{"formula": "NaBaBO3", "sg": "C2/m", "case": "N substituting for O (N_O) (site 1 of 2), 1 of 24 replaced", "xc": "TM", "remark": "doubtful", "calculated width of the largest electronic gap close to EF [eV]": 1.883}
{"formula": "Cr2CoB2", "sg": "P4/mbm", "xc": "r2SCAN", "electronic DOS in a window of about ±0.2 eV centered on the Fermi energy [states/eV per atom]": 0.505, "spin polarization P close to the Fermi level [%]": 44.92, "largest on-site spin moment [Bohr magnetons]": 1.731}
{"formula": "NpS2(001) slab", "sg": "P4/nmm", "case": "thickness t = 22.4 Å", "xc": "PBEsol", "average nearest-neighbor distance [Å]": 2.758, "film thickness (nucleus to nucleus) [Å]": 20.41, "shortest nearest-neighbor distance [Å]": 2.725}
{"formula": "NaPrS2(11-20) slab", "sg": "R-3m", "case": "thickness t = 4.1 Å", "xc": "PBEsol", "average nearest-neighbor distance [Å]": 2.640, "film thickness (nucleus to nucleus) [Å]": 2.004, "shortest nearest-neighbor distance [Å]": 2.614}